{"compound": "TaScO4", "space_group": "Cmmm", "system": "using the AlTaO4 cell parameters", "method": "DFT (PBE)", "mean distance to the nearest neighbour [Å]": 1.941, "mean distance from the Sc site to its 6 nearest neighbours [Å]": 2.005}
{"compound": "GaSbTe3", "space_group": "R3m", "method": "PBE+D3(BJ)", "volume [Å³ per atom]": 28.6}
{"compound": "PdFe", "space_group": "R-3m", "system": "(0001) in-plane biaxial strain of -3%", "method": "MEAM (force field)", "energy relative to the unstrained cell [meV/atom]": 29.46, "mean in-plane stress, positive in tension [GPa]": -12.46}
{"compound": "CrCl2", "space_group": "Pnn2", "method": "DFT-LDA", "magnetic moment [μB per atom]": 0.00}
{"compound": "SnAl7", "space_group": "P4/mmm", "system": "on the lattice of GaAl7", "method": "DFT (PBEsol)", "density of states within about 0.2 eV of the Fermi level [states/eV per atom]": 0.392}
{"compound": "KLiTe2", "space_group": "P63/mmc", "system": "at 6 GPa", "method": "DFT (PBEsol)", "change in volume [%]": -19.74}
{"compound": "HfSiC2", "space_group": "P3m1", "method": "DFT (PBEsol)", "calculated smallest direct gap [eV]": 1.119}
{"compound": "RuTiCN", "space_group": "P63mc", "method": "DFT (PBEsol)", "volume [Å³ per atom]": 10.1}